## Fe2Ti (C2/m)
GGA-PBEsol results
remark: not the ground state
formation energy from the elements: -0.1 eV/atom
observed: Fe2Ti (P63/mmc): formation enthalpy = -87.4 kJ/mol

## CdMgTe6Zn4 (C2)
MACE-MPA-0 (machine-learned potential) results
bulk elastic modulus: 42 GPa

## GePtSiTi (Pmn21), +1% strain applied along the [100] axis
r2SCAN meta-GGA results
unit-cell parameter a: 3.634 Å
b-axis length: 5.551 Å
length of lattice vector c: 6.337 Å
calculated density: 8.927 g/cm³
mean nearest-neighbour distance: 2.555 Å
shortest Ge nearest-neighbour distance: 2.559 Å

## Ti2NbN3 (Immm)
GGA-PBEsol results
density of states within about 0.2 eV of the Fermi energy: 0.405 states/eV per atom